Computed values

We ran r2SCAN+rVV10//rev-vdW-DF2 on CHOH adsorbed on F-precovered Ru(0001) with 11.8 F atoms per nm² (supercell area of 1.02 nm²) (remark: the same calculation in rev-vdW-DF2 missed its lab check on clean surfaces) and found that its formation energy (against CH4(g), H2O(g) and H2(g)) is 1.31 eV.

We ran rev-vdW-DF2 on AlH₂(N(CH₃)₃) surface species on Al/Ru-terminated RuAl(110) (remark: this method missed its lab check) and found that its formation energy (against Al(s), CH4(g), NH3(g) and H2(g)) is -0.78 eV.

We ran r²SCAN on interstitial O near the interface of amorphous HfO2 on amorphous In3GaZn2O8 (4.3 Å into the amorphous In3GaZn2O8 from interface 2, bonded to 2 In + 2 Zn at charge +2, bonded to 3 In + 1 Zn at charge -2, Fermi level at the VBM of amorphous In3GaZn2O8, against O2 molecules) (remark: one site in one model; not checked against measurements) and found that its formation energy (charge 0) is 1.00 eV.

We ran HSE06 on a Ga vacancy near the interface of Al₂O₃ on In₀.₅Ga₀.₅As(001) with As surface termination (8.3 Å into the In0.5Ga0.5As from interface 1, the upper As-terminated (001) face of In0.5Ga0.5As against Al2O3, at a site bonded to 4 As, Fermi level at the VBM of In0.5Ga0.5As, against α-Ga) (remark: one site in one model; not converged with the cell's size; a broken-symmetry spin state; a hybrid's energy for a metal is a doubtful reference; not checked against measurements) and found that its formation energy (charge -1) is 4.17 eV.